DFT results

## HfSnO4 (space group Pmn21)
HSE06@PBE results
calculated smallest direct gap: 4.124 eV

## PbAg2AlSe4 (space group I222)
HSEsol results
density of states within about 0.2 eV of the Fermi level: 0.232 states/eV per atom

## NbPd6Cu (space group Cmmm), Cmmm order
DFT-r2SCAN results
density: 11.18 g/cm³
mean distance to the nearest neighbour: 2.718 Å
lattice constant a: 5.520 Å
lattice constant b: 16.52 Å
lattice constant c: 7.770 Å

## Ag2GeTe3 (space group Cmc21), -1.5% biaxial strain in the (100) plane
DFT-r2SCAN results
volume: 30.9 Å³ per atom